Simulation summary

ordered PbSe0.5Te0.5 (#166) was studied in PET-OMat-S (machine-learned potential), where its G_Hill equals 18.99 GPa, its Young's modulus E in the Hill approximation equals 49.89 GPa, its stiffness matrix element C11 equals 69.30 GPa, its stiffness matrix element C12 equals 26.23 GPa, its stiffness matrix element C13 equals 38.28 GPa and its stiffness matrix element C33 equals 57.47 GPa.

Within PET-OMat-S (machine-learned potential), C2NbV (#187) ((0001)-plane biaxial strain: -1%) (remark: without LO-TO splitting) is found to have a highest phonon wavenumber at q = 0 (without LO–TO splitting) of 651 cm⁻¹.